{"formula": "VWSSe3", "sg": "P3m1, no. 156", "case": "in the NbWSSe3 lattice", "xc": "PBEsol", "net magnetization [Bohr magnetons per atom]": 0.13}
{"formula": "MnCoPdNi", "sg": "Pmm2", "case": "+2.25% biaxial strain in the (100) plane", "xc": "PBEsol", "net magnetization [Bohr magnetons per atom]": 1.57}
{"formula": "CoNiB", "sg": "Ima2", "case": "-1% biaxial strain in the (001) plane", "xc": "PBE", "net magnetization [Bohr magnetons per atom]": 0.20}
{"formula": "Gd2EuO3", "sg": "Imm2, no. 44", "case": "+4.5% [100] uniaxial strain, lateral dimensions fixed", "xc": "PBE", "net magnetization [Bohr magnetons per atom]": 0.00}